Crystal  System  Functional  Remark  Lower limit of log10 of the uptake rate on W(110) over that on Si3N4 (150 °C)  Lower limit of log10 of the uptake rate on W(110) over that on Si3N4 (250 °C)  Lower limit of log10 of the uptake rate on W(110) over that on Si3N4 (350 °C)  Upper limit of log10 of the uptake rate on W(110) over that on Si3N4 (150 °C)  Upper limit of log10 of the uptake rate on W(110) over that on Si3N4 (250 °C)  Upper limit of log10 of the uptake rate on W(110) over that on Si3N4 (350 °C)
pristine W(110) compared with an amorphous Si₃N₄ surface carrying 4.3 NH₂ and 4.3 NH groups per nm²  initial uptake of Mo(C6H6)2 after the inhibitor aniline (100 Pa; a layer with a one-molecule gap in each cell wherever it stays), precursor at 10 Pa  transition-state theory on rev-vdW-DF2//r2SCAN+rVV10 (no better than guessing on published processes)  this method missed its lab check on sticking probabilities; first steps on ideal surfaces, not a film's selectivity; one patch of a glass that a learned potential made; the limits are for a further step that takes 1 s or no time; the slab has a lower form; this approach missed its lab check on selectivity; uptake on Si3N4 may be too low; uptake on W(110) may be too high  18.0  15.6  13.9  21.6  18.3  16.0